{"compound": "amorphous gallium zinc oxide with an atomic Ga:Zn ratio of 1:5", "system": "O atom (neighbours Zn at 1.92 Å (which has 3 O), Zn at 1.94 Å (4 O), Zn at 2.00 Å (4 O), Zn at 2.15 Å (5 O); 3.61 Å from the defect) at an O vacancy (charge +1; the missing O was bonded to 5 Zn; nearest metals Zn at 2.2 Å, Zn at 2.2 Å, Zn at 2.3 Å, Zn at 2.4 Å and Zn at 2.7 Å)", "method": "HSE06 on r²SCAN geometries", "remark": "a learned potential made the glass; it may ionize in a larger cell; this form is never the stable one in HSE06", "net s spin on the atom (in its PAW sphere) [electrons]": 0.005, "net p spin on the atom (in its PAW sphere) [electrons]": 0.046}
{"compound": "reduced-density amorphous InGaZnO4 (ρ = 5.24 g cm⁻³)", "system": "Ga atom (neighbours O at 1.80, 1.82 and 1.90 Å; nearest metal Ga at 2.95 Å; 1.76 Å from the defect) with the most spin in its sphere at an O vacancy (charge +1; the missing O was bonded to 2 Ga and 1 Zn; nearest metals Ga at 1.8 Å, Ga at 1.8 Å, Zn at 2.2 Å, Ga at 3.2 Å and In at 3.4 Å)", "method": "HSE06 on r²SCAN geometries", "remark": "a learned potential made the glass; this form is never the stable one in HSE06", "net s spin on the atom (in its PAW sphere) [electrons]": 0.046, "net p spin on the atom (in its PAW sphere) [electrons]": 0.069, "net d spin on the atom (in its PAW sphere) [electrons]": 0.016}
{"compound": "Ga2O3 in the amorphous phase", "system": "Ga atom (neighbours O at 1.86, 1.87, 1.88 and 1.88 Å; nearest metal Ga at 3.18 Å; 4.46 Å from the defect) at an O vacancy (charge +1; the missing O was bonded to 3 Ga; nearest metals Ga at 1.7 Å, Ga at 2.0 Å, Ga at 2.8 Å, Ga at 3.1 Å and Ga at 3.4 Å)", "method": "LAK on r²SCAN geometries", "remark": "a learned potential made the glass; it may ionize in a larger cell; this form is never the stable one in HSE06", "net s spin on the atom (in its PAW sphere) [electrons]": 0.006, "net p spin on the atom (in its PAW sphere) [electrons]": 0.002, "net d spin on the atom (in its PAW sphere) [electrons]": 0.000}
{"compound": "amorphous InGaZnO_x (In/Ga/Zn molar ratio 2/1/3)", "system": "In atom (neighbours O at 2.07, 2.18, 2.19, 2.19, 2.32 and 2.52 Å; nearest metal Zn at 2.98 Å; 4.1 Å from the defect) at an O vacancy (charge +1; the missing O was bonded to 1 Ga and 2 Zn; nearest metals Ga at 1.7 Å, Zn at 2.0 Å, Zn at 2.1 Å, Zn at 3.0 Å and Ga at 3.5 Å)", "method": "r²SCAN", "remark": "a learned potential made the glass; this form is never the stable one in HSE06", "net s spin on the atom (in its PAW sphere) [electrons]": 0.002, "net p spin on the atom (in its PAW sphere) [electrons]": 0.001, "net d spin on the atom (in its PAW sphere) [electrons]": 0.000}
{"compound": "amorphous InGaZnO_x (In/Ga/Zn molar ratio 5/1/3)", "system": "O atom (neighbours Ga at 1.80 Å (which has 4 O), In at 2.16 Å (5 O), In at 2.18 Å (6 O); 3.27 Å from the defect) at an O vacancy (charge +1; the missing O was bonded to 3 In and 1 Zn; nearest metals Zn at 1.9 Å, In at 2.1 Å, In at 2.2 Å, In at 2.8 Å and Zn at 3.0 Å)", "method": "LAK on r²SCAN geometries", "remark": "a learned potential made the glass; it may ionize in a larger cell; this form is never the stable one in HSE06", "net s spin on the atom (in its PAW sphere) [electrons]": 0.007, "net p spin on the atom (in its PAW sphere) [electrons]": 0.038}
{"compound": "amorphous indium zinc oxide with an atomic In:Zn ratio of 1:1", "system": "O atom (neighbours Zn at 1.97 Å (which has 4 O), In at 2.05 Å (5 O), In at 2.11 Å (6 O); 2.39 Å from the defect) at interstitial H (charge 0; as H on metal; nearest metals Zn at 1.8 Å, Zn at 1.8 Å, In at 2.9 Å, In at 3.0 Å and Zn at 3.2 Å)", "method": "r²SCAN", "remark": "a learned potential made the glass; the structure isn't a minimum in HSE06; this form is never the stable one in HSE06", "net s spin on the atom (in its PAW sphere) [electrons]": 0.004, "net p spin on the atom (in its PAW sphere) [electrons]": 0.125}
{"compound": "amorphous InGaZnO_x (In/Ga/Zn molar ratio 1/3/2)", "system": "Ga atom (neighbours O at 1.85, 1.87, 1.92, 2.01 and 2.07 Å; nearest metal Ga at 2.80 Å; 5.24 Å from the defect) at an O vacancy (charge +1; the missing O was bonded to 2 In, 1 Ga and 1 Zn; nearest metals In at 2.0 Å, In at 2.0 Å, Ga at 2.2 Å, Zn at 2.5 Å and Zn at 3.6 Å)", "method": "r²SCAN", "remark": "a learned potential made the glass; this form is never the stable one in HSE06", "net s spin on the atom (in its PAW sphere) [electrons]": 0.003, "net p spin on the atom (in its PAW sphere) [electrons]": 0.002, "net d spin on the atom (in its PAW sphere) [electrons]": 0.001}
{"compound": "amorphous InGaZnO_x (In/Ga/Zn molar ratio 1/4/1)", "system": "In atom (neighbours O at 2.10, 2.10, 2.12, 2.14 and 2.17 Å; nearest metal Ga at 3.26 Å; 4.43 Å from the defect) at an O vacancy (charge +1; the missing O was bonded to 3 Ga and 1 Zn; nearest metals Ga at 1.7 Å, Ga at 2.0 Å, Ga at 2.4 Å, Zn at 2.6 Å and Ga at 3.6 Å)", "method": "LAK on r²SCAN geometries", "remark": "a learned potential made the glass; this form is never the stable one in HSE06", "net s spin on the atom (in its PAW sphere) [electrons]": 0.003, "net p spin on the atom (in its PAW sphere) [electrons]": 0.001, "net d spin on the atom (in its PAW sphere) [electrons]": 0.001}
{"compound": "amorphous indium zinc oxide with an atomic In:Zn ratio of 1:2", "system": "In atom (neighbours O at 2.04, 2.05, 2.15 and 2.15 Å; nearest metal In at 2.86 Å; 4.06 Å from the defect) at an O vacancy (charge +1; the missing O was bonded to 2 In and 2 Zn; nearest metals Zn at 2.1 Å, Zn at 2.2 Å, In at 2.3 Å, In at 2.6 Å and Zn at 3.3 Å)", "method": "r²SCAN", "remark": "a learned potential made the glass; it may ionize in a larger cell; this form is never the stable one in HSE06", "net s spin on the atom (in its PAW sphere) [electrons]": 0.039, "net p spin on the atom (in its PAW sphere) [electrons]": 0.030, "net d spin on the atom (in its PAW sphere) [electrons]": 0.012}
{"compound": "amorphous gallium zinc oxide with an atomic Ga:Zn ratio of 1:2", "system": "Zn atom (neighbours O at 1.90, 1.92 and 2.11 Å; nearest metal Zn at 2.74 Å; 1.64 Å from the defect) with the most spin in its sphere at an O vacancy (charge +1; the missing O was bonded to 1 Ga and 3 Zn; nearest metals Zn at 1.6 Å, Zn at 1.9 Å, Zn at 2.2 Å, Ga at 3.2 Å and Zn at 3.2 Å)", "method": "HSE06 on r²SCAN geometries", "remark": "a learned potential made the glass; this form is never the stable one in HSE06", "net s spin on the atom (in its PAW sphere) [electrons]": 0.058, "net p spin on the atom (in its PAW sphere) [electrons]": 0.054, "net d spin on the atom (in its PAW sphere) [electrons]": 0.008}
{"compound": "amorphous gallium zinc oxide with an atomic Ga:Zn ratio of 2:1", "system": "Ga atom (neighbours O at 1.84, 1.86 and 1.88 Å; nearest metal Zn at 2.62 Å; 2.4 Å from the defect) with the most spin in its sphere at an O vacancy holding one H (charge 0; as H on metal; the missing O was bonded to 2 Ga and 1 Zn; nearest metals Zn at 1.8 Å, Ga at 1.8 Å, Ga at 2.4 Å, Ga at 3.0 Å and Ga at 3.3 Å)", "method": "LAK on r²SCAN geometries", "remark": "a learned potential made the glass; this form is never the stable one in HSE06", "net s spin on the atom (in its PAW sphere) [electrons]": 0.091, "net p spin on the atom (in its PAW sphere) [electrons]": 0.095, "net d spin on the atom (in its PAW sphere) [electrons]": 0.014}
{"compound": "amorphous indium zinc oxide with an atomic In:Zn ratio of 2:1", "system": "O atom (neighbours In at 2.12 Å (which has 5 O), In at 2.13 Å (3 O), Zn at 2.19 Å (5 O), In at 2.23 Å (6 O); 2.92 Å from the defect) at an O vacancy holding one H (charge 0; as H on metal; the missing O was bonded to 3 In; nearest metals In at 1.7 Å, Zn at 2.4 Å, In at 2.5 Å, Zn at 2.5 Å and Zn at 3.2 Å)", "method": "r²SCAN", "remark": "a learned potential made the glass; the structure isn't a minimum in HSE06; it may ionize in a larger cell; this form is never the stable one in HSE06", "net s spin on the atom (in its PAW sphere) [electrons]": 0.003, "net p spin on the atom (in its PAW sphere) [electrons]": 0.036}
{"compound": "amorphous indium gallium oxide with an atomic In:Ga ratio of 1:1", "system": "O atom (neighbours Ga at 1.80 Å (which has 5 O), Ga at 1.86 Å (4 O), In at 2.07 Å (4 O); 3.74 Å from the defect) at an O vacancy holding one H (charge 0; as H on metal; the missing O was bonded to 3 In; nearest metals In at 1.9 Å, In at 2.1 Å, Ga at 3.2 Å, In at 3.3 Å and In at 3.5 Å)", "method": "LAK on r²SCAN geometries", "remark": "a learned potential made the glass; it may ionize in a larger cell; this form is never the stable one in HSE06", "net s spin on the atom (in its PAW sphere) [electrons]": 0.006, "net p spin on the atom (in its PAW sphere) [electrons]": 0.055}
{"compound": "amorphous gallium zinc oxide with an atomic Ga:Zn ratio of 1:1", "system": "Zn atom (neighbours O at 1.98, 2.00, 2.04 and 2.05 Å; H at 2.03 Å; nearest metal Ga at 2.82 Å; 1.9 Å from the defect) at an O vacancy holding one H (charge 0; as H on metal; the missing O was bonded to 2 Ga and 1 Zn; nearest metals Zn at 1.9 Å, Ga at 1.9 Å, Ga at 2.3 Å, Zn at 3.3 Å and Ga at 3.3 Å)", "method": "r²SCAN", "remark": "a learned potential made the glass; this form is never the stable one in HSE06", "net s spin on the atom (in its PAW sphere) [electrons]": 0.002, "net p spin on the atom (in its PAW sphere) [electrons]": 0.002, "net d spin on the atom (in its PAW sphere) [electrons]": 0.004}
{"compound": "amorphous InGaZnO_x (In/Ga/Zn molar ratio 2/1/2)", "system": "O atom (neighbours Ga at 1.95 Å (which has 5 O), Zn at 1.99 Å (3 O), Zn at 2.10 Å (6 O), Zn at 2.25 Å (5 O); 3.06 Å from the defect) at an O vacancy holding one H (charge 0; as H on metal; the missing O was bonded to 2 In and 2 Zn; nearest metals Zn at 1.9 Å, In at 2.1 Å, In at 2.3 Å, Zn at 2.4 Å and Ga at 2.7 Å)", "method": "HSE06 on r²SCAN geometries", "remark": "a learned potential made the glass; it may ionize in a larger cell; this form is never the stable one in HSE06", "net s spin on the atom (in its PAW sphere) [electrons]": 0.009, "net p spin on the atom (in its PAW sphere) [electrons]": 0.085}
{"compound": "amorphous In-Ga-Zn oxide (In:Ga:Zn = 3:1:2)", "system": "In atom (neighbours O at 2.09, 2.12, 2.15, 2.16 and 2.16 Å; nearest metal In at 3.17 Å; 5.38 Å from the defect) at an O vacancy (charge +1; the missing O was bonded to 1 In, 2 Ga and 1 Zn; nearest metals In at 1.8 Å, Ga at 2.1 Å, Zn at 2.1 Å, Ga at 2.2 Å and In at 3.8 Å)", "method": "r²SCAN", "remark": "a learned potential made the glass; it may ionize in a larger cell; this form is never the stable one in HSE06", "net s spin on the atom (in its PAW sphere) [electrons]": 0.004, "net p spin on the atom (in its PAW sphere) [electrons]": 0.001, "net d spin on the atom (in its PAW sphere) [electrons]": 0.000}